| formula | space group | functional | remark | formation energy referenced to the P63mc phases of AgI and LiI [meV per atom] |
|---|---|---|---|---|
| Ag1 I3 Li2 | #36 | WC | doubtful: it includes the strain energy of another functional's geometry | 1.226 |